Calculated properties

MACE-MPA-0 (machine-learned potential) gives BaHfSn$_{2}$O$_{7}$ in C2 a V/N of 16.6 Å3/atom.
DSH gives Sr2Bi2O2Se3 in C2/m a computed widest band gap in the vicinity of the Fermi level of 1.900 eV and a computed gap between the highest occupied and lowest unoccupied levels of 1.900 eV.